| Compound | Space group | Method | Total magnetic moment per atom [μB per atom] | measured |
|---|---|---|---|---|
| Mn3Ge | Pm-3m, cubic | SCAN | 1.77 | Mn3Ge (D0_22, I4/mmm): saturation moment per atom 0.23 μB (298 K, composition Mn3.4Ge) |